| formula | system | theory | effective coordination of O atoms | mean bond distance of O to its bonded neighbours [Å] |
|---|---|---|---|---|
| ZrO2:Ca,Mo (3.12 and 3.12 cat%, respectively) in the monoclinic P21/c phase | stress-free, one quasi-random Zr30CaMoO64 cell | r²SCAN+rVV10 | 3.4 | 2.134 |